First-principles data

GGA-PBE gives ordered Si<sub>0.5</sub>Ge<sub>0.5</sub> (I-4m2) a density of 4.850 g/cm³, a mean distance to the nearest neighbour of 2.587 Å, a lattice constant a of 4.985 Å, a lattice constant c of 2.776 Å and a mean distance from the Ge site to its 6 nearest neighbours of 2.650 Å.